Calculated properties

We ran r²SCAN+rVV10 on C6H11ClNO2Rh (P-1) and found that its elastic stiffness C44 is 3.1 GPa, its elastic stiffness C55 is 1.4 GPa, its elastic stiffness C66 is 7.8 GPa, its elastic stiffness C14 is -0.4 GPa, its elastic stiffness C15 is -0.6 GPa and its elastic stiffness C16 is 2.1 GPa.
We ran r²SCAN on Mg3Ga3Sn (Cmmm) and found that its (ρλ)_max (worst transport axis) is 20.1 ×10⁻¹⁶ Ω m².
When tetragonal AlAuBaGe2 (I4mm) is calculated with r²SCAN (remark: metallic, and in good metals electrons carry most of the heat), the κ_e (Wiedemann–Franz, 300 K) is 48 W/(m K), the Pugh's ratio B/G is 1.91, the longitudinal sound velocity is 4.00 km/s, the shear wave velocity is 2.22 km/s, the v_m is 2.47 km/s, the characteristic Debye temperature Θ is 260 K and the minimum phonon thermal conductivity is 0.59 W/(m K).
We ran r²SCAN+U+rVV10 shifted to the HSE06 gap on monoclinic F8In2SrTi (P2/m) and found that its calculated absorption onset relative to the band gap is 0.29 eV, its direct absorption edge (α = 10 μm⁻¹) is 3.29 eV, its α_direct at λ = 589 nm is 0.00 per μm and its ideal solar conversion efficiency of a 0.5 micron thick PV cell without phonon-assisted absorption is 15.5 %.
We ran r²SCAN on Zr5SbAs2 (I4/mcm) and found that its mean Bader charge on zirconium atoms is 1.05 e, its mean Bader charge on antimony atoms is -1.85 e and its mean Bader charge on arsenic atoms is -1.71 e.
We ran r²SCAN on orthorhombic Mo6Nb5Ta (Immm) and found that its modulus of elasticity in shear is 78.1 GPa, its tensile modulus is 210 GPa, its negative ratio of transverse to axial strain is 0.35, its calculated density is 10.1 g/cm³, its B is 229 GPa and its A_U is 0.74.
When orthorhombic MgSb5Sc4 (Immm) is calculated with r²SCAN+rVV10, the volume per atom is 25 Å³ per atom.
We ran r²SCAN on YGa4Al (Pmma) and found that its density of states at the Fermi energy is 0.33 per eV per atom.